First-principles data

Formula & Symmetry & Functional & avg. NN distance at the Ru site (6 neighbors) [Å] \\
\hline
HfRuTi2O8 & C2/m & GGA-PBEsol & 1.980 \\